Simulation summary

According to RPBE//rev-vdW-DF2, an adlayer of CH3 on Al-terminated γ-TiAl(110) (1.37 nm² cell) (remark: not checked against measurements; the surface itself rearranges) has a mean adsorption energy per adsorbate (negative if bound) (2.9 per nm²) of -1.49 eV, a mean adsorption energy per adsorbate (negative if bound) (5.8 per nm²) of -1.55 eV, a mean adsorption energy per adsorbate (negative if bound) (7.3 per nm²) of -1.48 eV and a mean adsorption energy per adsorbate (negative if bound) (10.2 per nm²) of -1.33 eV. At the transition-state theory on rev-vdW-DF2//r2SCAN+rVV10 level, tetrakis(dimethylamido)hafnium adsorbed on a full inhibitor layer of (dimethylamino)trimethylsilane (bound by SiMe3(NMe2) + H* → SiC3H9* + C2H7N; 2.5 per nm²), less one molecule per cell, on a-HfO$_{2}$ slab with 6.7 surface OH per nm² (1.19 nm² surface unit cell) (remark: not checked against measurements; one patch of a glass that a learned potential made; with estimated vibrations) shows a Arrhenius activation energy of molecular desorption (250 °C) of 0.79 eV, a log10 of the rate constant of molecular desorption in s⁻¹ (150 °C) of 9.7, a log10 of the rate constant of molecular desorption in s⁻¹ (250 °C) of 11.5 and a log10 of the rate constant of molecular desorption in s⁻¹ (350 °C) of 12.7. At the r2SCAN level, Y-substituted wurtzite Zn$_{0.67}$Mg$_{0.33}$O (cation-site fraction 8.33%) with compensating cation vacancies (cation-site fraction 4.17%) (unstressed, one Zn$_{26}$Mg$_{16}$Y$_{4}$O$_{48}$ SQS, uniform polarity inversion across the flat-layer hexagonal state) (remark: the same calculation in r2SCAN+rVV10 missed its lab check; includes an atom's hop to another site; real films switch at far lower fields) shows an intrinsic coercive field from the path's steepest slope (forward) of 11.0 MV/cm and an intrinsic coercive field from the path's steepest slope (backward) of 10.3 MV/cm. At the LAK on r2SCAN geometries level, an In atom (bonded to 5 O at 2.03 to 2.19 Å) in amorphous In-Ga oxide (In:Ga = 2:1) (defect-free, quenched sample 2) (remark: such values missed their lab check, which had only other elements; a learned potential made the glass) shows a quadrupole coupling C_Q of ¹¹⁵In of 158 MHz.